First-principles data

| compound | case | method | remark | magnitude of the difference between its faces' vacuum levels [eV] |
|---|---|---|---|---|
| a free-standing (111) film of 5 cation layers cut from cubic P-43m HfO2 | with 2 H2O taken up on each face per 44 Å² cell | r²SCAN+rVV10 | not checked against measurements; the film left that phase as it relaxed, and what it became depends on the search; sensitive to the arrangement of H | 1.16 |
| free-standing (010) slab of polar orthorhombic (Pca21) ZrO₂ with 6 cation layers | c as the polar axis, uptake of 2 H₂O per surface in a 27 Å² cell | PBEsol on r²SCAN+rVV10 geometries | not checked against measurements; sensitive to the arrangement of H | 0.00 |
| a free-standing (111) film of 5 cation layers cut from monoclinic (P21/c) Hf0.5Zr0.5O2 | Hf and Zr in alternate planes, with 3 H2O taken up on each face per 49 Å² cell | r²SCAN on r²SCAN+rVV10 geometries | not checked against measurements; sensitive to the arrangement of H | 0.04 |